DFT results

We ran r2SCAN + T-matrix and Boltzmann transport on a chlorine dopant on a carbon site in zincblende carborundum (charge +1, no free-carrier scattering) (remark: this method missed its lab check on dopants that give free carriers; the defect's scattering is probably a little low; may not be converged in the phonon mesh) and found that its 300 K lattice thermal conductivity at a defect density of 1E17 cm-3 is 503 W m⁻¹ K⁻¹, its lattice thermal conductivity at room temperature for a defect concentration of 1 × 10¹⁸ cm⁻³ is 486 W m⁻¹ K⁻¹, its lattice thermal conductivity (LTC) with 1 × 10^19 defects/cm^3 at room temperature is 400 W m⁻¹ K⁻¹, its lattice heat conductivity for 1 × 10²⁰ defects per cubic centimetre at room temperature is 236 W m⁻¹ K⁻¹ and its k$_{L}$ (300 K, defect conc. 1e21 cm⁻³) is 109 W m⁻¹ K⁻¹.

We ran r2SCAN-D4/SMD//B3LYP-D4 on the aqueous cleavage of the Si-Si bond of SiH-Si across the dimer of a nine-atom cage cut from Si(100) and capped with H (a cluster model of silicon) by water (3 further explicit waters, in pure water, direct path with no adduct) (remark: this method missed its lab check; the change with temperature is unreliable) and found that its base-10 logarithm of the per-bond Eyring rate (s⁻¹) in neat water at 80 °C is -1.9 and its base-10 logarithm of the per-bond Eyring rate (s⁻¹) in neat water at 160 °C is -0.6.

When N_Se–V_Se complex with both defects in the same Se plane of free-standing monolayer 2H-MoSe$_{2}$ is calculated with r2SCAN+rVV10 + spin-orbit coupling (remark: such values missed their lab check), the (-1/-2) CTL above the VBM is 2.11 eV, the (-1/-2) CTL below the CBM is -0.64 eV and the absolute (-1/-2) transition level (vacuum level = 0) is -3.38 eV.

When an O atom (bonded to 3 Ga; 3.08 Å from the defect) at an O vacancy (charge 0; the missing O was bonded to 3 Ga; nearest metals Ga at 1.3 Å, Ga at 1.7 Å, Ga at 2.4 Å, Ga at 3.3 Å and Ga at 3.7 Å) in amorphous Ga2O3 is calculated with HSE06 on r2SCAN geometries (remark: such values missed their lab check; a learned potential made the glass), the ¹⁷O NMR quadrupolar coupling parameter C_Q is 6.54 MHz.

When the metal with the most spin at an O vacancy (charge +1) in amorphous InGaZnO$_{4}$ (a-InGaZnO$_{4}$) is calculated with r²SCAN (remark: not checked against measurements; a learned potential made the glass; this method's Ga and In couplings were 30 to 70% too small in two measured radicals; the isotropic part lacks core polarization; such forms are almost never the stable ones; some sites may ionize in a larger cell; some sites ionize in HSE06), the isotropic ⁶⁹Ga hyperfine coupling (mean over 25 sites where that is Ga) is 1702 MHz, the isotropic ⁶⁹Ga hyperfine coupling (lowest of 25 sites where that is Ga) is 825 MHz, the isotropic ⁶⁹Ga hyperfine coupling (highest of 25 sites where that is Ga) is 4466 MHz and the scatter (1σ) of the isotropic ⁶⁹Ga hyperfine coupling (over 25 sites where that is Ga) is 739 MHz.

When the reaction O-H* + MoOCl4 → O-MoOCl3* + HCl on methylated amorphous SiO$_{2}$ with 2.8 × 10¹⁴ Si-CH$_{3}$/cm² and 1.4 × 10¹⁴ OH/cm² (SiOCH model) (1.45 nm² cell, gas at 10 Pa) is calculated with transition-state theory on HSE06-D3(BJ)//r2SCAN+rVV10 (remark: r2SCAN+rVV10 missed its lab check on sticking probabilities; one patch of a glass that a learned potential made; the slab may have a lower form), the log10(r$_{net}$ / s⁻¹) per site at 150 °C, competing reactions neglected is 1.7, the log10(r$_{net}$ / s⁻¹) per site at 250 °C, competing reactions neglected is 1.2, the log10(r$_{net}$ / s⁻¹) per site at 350 °C, competing reactions neglected is 0.8 and the log10(r$_{net}$ / s⁻¹) per site at 450 °C, competing reactions neglected is 0.6.

We ran ωB97X-D3(BJ) on the reactant complex of the gas-phase ligand exchange Ru(C2H5)Cp(CO)2 + AlCl3 → Ru(C2H5)Cl(CO)2 + AlCpCl2 (singlet) and found that its H–Al Mayer bond order (longer extra bond linking the reactants) is 0.15 and its Hirshfeld partial charge summed over the first reactant's atoms is 0.28 e.

We ran rev-vdW-DF2 on aluminum atom replacing sulfur in a free-standing 1T-SnS$_{2}$ monolayer (remark: the same atoms are lower as another defect; such values missed their lab check) and found that its (-1/-2) CTL above the VBM is 2.28 eV, its (-1/-2) CTL below the CBM is -0.80 eV and its absolute (-1/-2) transition level (vacuum level = 0) is -4.67 eV.

When a Si dangling bond (backed by three O) near the interface of SiO2 on Si0.75Ge0.25(110) strained to Si (4.3 Å into the amorphous SiO2 from interface 2, total charge 0, reaction: Si• + HF → Si-F + H) is calculated with r²SCAN (remark: one path at one site in one model; only H's modes are counted; not checked against measurements), the zero-point energy correction to the forward activation energy, with hydrogen is -0.173 eV, the ZPE(TS) − ZPE(initial state), D isotope is -0.123 eV, the zero-point contribution to the barrier of the back reaction with hydrogen is 0.071 eV, the change in reverse barrier height due to zero-point energy, D case is 0.050 eV, the reaction-energy shift from zero-point motion for ¹H is -0.244 eV and the zero-point vibrational energy (ZPVE) correction to the energy of reaction, deuterium case is -0.173 eV.

We ran PBEsol ΔSCF on r2SCAN+rVV10 geometries on a Zr atom (bonded to 4 Cl, and to F and O of the surface) of intact adsorbed ZrCl4 on am-Al$_{2}$O$_{3}$ with a surface F concentration of 7.2 at./nm² (coverage 0.90 per nm²) (remark: its lab check passed, but had no case like this; one small patch, and a learned potential made the glass; the surface is metastable, as it has a lower form; its calibration, in a metal, may not carry over; a bond of the surface opens; less sure for a transition metal in a compound) and found that its Zr 3d5/2 core-electron binding energy (CEBE) from the adsorbate-free substrate's vacuum level on a scale anchored to one measured line is 188.36 eV.

When an NbOI2-type monolayer of NbOBr2 at the transition state of uniform polarization reversal (doped by two symmetric gates, carriers at 300 K, atoms held fixed) is calculated with r2SCAN+rVV10 (remark: not checked against measurements), the electronic free energy relative to its polar form with 10×10¹³ holes per cm² is 20.01 meV per 8-atom cell, the electronic free energy relative to its polar form with 3×10¹³ holes per cm² is 17.48 meV per 8-atom cell, the electronic free energy relative to its polar form with 1×10¹³ holes per cm² is 16.72 meV per 8-atom cell, the electronic free energy relative to its polar form with no carriers is 16.33 meV per 8-atom cell, the electronic free energy relative to its polar form with 1×10¹³ electrons per cm² is 13.56 meV per 8-atom cell and the electronic free energy relative to its polar form with 3×10¹³ electrons per cm² is 8.09 meV per 8-atom cell.

When an osmium dopant on a silicon site in beta-trisilicon tetranitride (in its lowest form at each charge) is calculated with DD-r2SCAN (remark: the supercell may bias an open shell's anisotropy; not checked against measurements), the dE_f/dε_∥ ((001) biaxial strain, tension positive, charge state +1, E$_{F}$ = E$_{VBM}$) is -129 meV/%, the strain sensitivity of the defect formation energy under [100] uniaxial tensile stress, signed minimum over orientations (q = +1, Fermi level at VBM) is -84 meV/% and the upper limit over orientations of the formation energy vs. tensile strain slope, uniaxial stress along [100], charge +1, Fermi energy at the valence band edge is 21 meV/%.

We ran r2SCAN+rVV10 on a SrTiO$_{3}$-based perovskite alloy with 4 La on the Sr sublattice and 4 Al on the Ti sublattice per 8 formula units (one quasi-random cell, stress-free, space group Cc, pseudocubic axes a ≤ b ≤ c) (remark: not checked against measurements) and found that its unit cell parameter a is 3.827 Å, its unit cell parameter b is 3.847 Å, its unit-cell edge length c is 3.847 Å, its V per formula unit is 56.64 Å³, its mean interoctahedral B–X–B bond angle is 169.8 deg and its largest deviation of α, β or γ from 90° is 0.2 deg.

When thermal ALD of rhodium on Rh(111) with Rh(N,N'-dimethylacetamidinate)(CO)$_{2}$ followed by B$_{2}$H$_{6}$ (doses: 10 Pa for 2 s then 100 Pa for 10 s, with 5 s purges, Me-amd: N,N'-dimethylacetamidinate) is calculated with a mean-field microkinetic model on r2SCAN+rVV10//rev-vdW-DF2 (worse than guessing on published processes) (remark: this model missed its lab check; the model has no sink for the precursor's carbon, so any that stays limits growth; saturation is unsure, as dense layers rebuild the surface; the slab's lower magnetic state isn't used; self-limited growth, with solid B favoured), the net number of Rh atoms deposited per unit area per cycle at 300 °C is 1.2 atoms/nm².

When interstitial F in diamond-cubic Ge (Fd-3m) (at the measured lattice, charge +1, C2 symmetry, atom: the defect's F, with 2 Ge as neighbours) is calculated with r²SCAN, the highest single-atom vibrational wavenumber with all other atoms frozen is 493 cm^-1, the Einstein-oscillator wavenumber ν̃_E for one atom vibrating along its second-stiffest axis in an otherwise rigid lattice is 189 cm^-1 and the lowest principal Einstein frequency of the atom with the rest of the lattice held fixed is 81 cm^-1.

When the transition state of the gas-phase ligand metathesis of Co(CH$_{2}$CHCH$_{2}$)(CO)$_{3}$ with SiH$_{2}$Cl$_{2}$ yielding CoH(CO)$_{3}$ and SiHCl$_{2}$CH$_{2}$CHCH$_{2}$ (singlet path) is calculated with ωB97X-D3(BJ), the r_Co–C (breaking bond) is 2.19 Å, the Mayer bond order (MBO) of the Co–C bond being broken is 0.40, the r_Si–H (breaking bond) is 2.65 Å, the Mayer bond order (MBO) of the Si–H bond being broken is 0.03, the length of the developing cobalt–hydrogen bond is 1.46 Å and the forming-bond Co-H Mayer BO is 0.76.